Calculated properties

[PBEsol] GeSiO4 in P21/c, +2% uniaxial strain along [001]: theoretical minimum direct band gap = 2.515 eV